Simulation summary

Task: estimate the r2SCAN ΔSCF on r2SCAN+rVV10 geometries result for a Cl atom (in BCl2; bonded to B, and to Ru of the surface; one of 2 alike) of the adsorbed product of the step BCl3 → BCl2* + Cl* on clean Ru(0001) (coverage 0.99 per nm²) (remark: its lab check passed, but had no case like this; the product may have lower forms).
Answer: binding energy of the Cl 2p3/2 photoemission line (zero at the Fermi level, calibrated using one measured line) 199.14 eV

Q: What does PBEsol ΔSCF on r2SCAN+rVV10 geometries give for a Cl atom (bonded to Ti of the surface) of the adsorbed product of the step MoO2Cl2 → MoO2Cl* + Cl* on clean rutile TiO2(110) (coverage 0.87 per nm²) (remark: its lab check passed, but had no case like this; the product may have lower forms)?
A: The BE(Cl 2p3/2) relative to E_vac of the surface prior to adsorption (single-line experimental calibration) is 203.93 eV.